## monoclinic ZrPtS4 in P2/m
DFT-LDA results
hole eff. mass (directional harmonic avg.): 0.491 m₀

## Bi2Se2Te, nanosheet
revPBE results
hole eff. mass (directional harmonic avg.): 0.719 m₀